Simulation summary

Formula & System & Method & Remark & Result \\
\hline
a 5-atom Pt cluster on bare AlN(10-10) & lowest form found, unreacted with the surface & rev-vdW-DF2 & the same calculation in r2SCAN+rVV10 missed its lab check; a larger cell may hold a lower, longer shape & binding energy per atom against isolated adatoms (positive if bound) 0.74 eV; energy to detach one atom as an isolated adatom 1.09 eV; energy per atom relative to the bulk metal 0.96 eV; energy to split into adsorbed clusters of 3 and 2 atoms 1.86 eV \\
Co_2 on O-terminated TiN(111), O filling every site of the next N layer & putative global minimum, unreacted with the surface & r2SCAN+rVV10 & this method missed its lab check; its magnetic state differs between methods; an idealized termination & binding energy per atom against isolated adatoms (positive if bound) -0.17 eV; energy to detach one atom as an isolated adatom -0.35 eV; binding energy per atom against free atoms (positive if bound) 2.68 eV \\